Calculated properties

α-cristobalite SiO2(101) with 4.9 single Si-OH groups per nm², reaction O-Si(nPr)(OMe)2* + H2O → O-Si(nPr)(OH)(OMe)* + MeOH (co-reactant's ligand exchange; following O-H* + Si(nPr)(OMe)3 → O-Si(nPr)(OMe)2* + MeOH; the grafted Si is bonded to one O of the surface), in-plane supercell area 1.63 nm² | transition-state theory on HSE06-D3(BJ)//r2SCAN+rVV10 (remark: r2SCAN+rVV10 missed its lab check on barriers; a higher saddle may lie on the way) | base-10 logarithm of the per-site rate (s⁻¹, per free site) of barrier crossing from the gas at 1 Torr and 100 °C -9.0 | base-10 logarithm of the per-site rate (s⁻¹, per free site) of barrier crossing from the gas at 1 Torr and 200 °C -7.0 | base-10 logarithm of the per-site rate (s⁻¹, per free site) of barrier crossing from the gas at 1 Torr and 300 °C -5.7 | base-10 logarithm of the per-site rate (s⁻¹, per free site) of barrier crossing from the gas at 1 Torr and 400 °C -4.8 | log10 of the rate coefficient in s⁻¹ for crossing the barrier out of the adsorbed state at 100 °C -6.3 | log10 of the rate coefficient in s⁻¹ for crossing the barrier out of the adsorbed state at 200 °C -2.6
Si(100)-(2×1):F with one F per dimer atom, etch step (*O)2(*SiF)SiF + HF(g) → (*O)2SiF2 + *SiHF (HF breaking the Si-Si dimer bond; O inserted in two of its back bonds), A_cell = 1.18 nm² | transition-state theory on rev-vdW-DF2//r2SCAN+rVV10 (remark: r2SCAN+rVV10 missed its lab check on barriers) | log10 reaction rate (s⁻¹ per free site, from gas, 1 Torr, 25 °C) -17.0 | log10 reaction rate (s⁻¹ per free site, from gas, 1 Torr, 250 °C) -8.5 | log10 reaction rate (s⁻¹ per free site, from gas, 1 Torr, 600 °C) -3.8 | common logarithm of the rate coefficient in s⁻¹ for crossing the barrier from the adsorbed state at 25 °C -11.0 | common logarithm of the rate coefficient in s⁻¹ for crossing the barrier from the adsorbed state at 250 °C -1.0